{"compound": "RhPdAg4", "space_group": "Pmmm", "method": "LDA", "total magnetic moment per atom [μB/atom]": 0.1}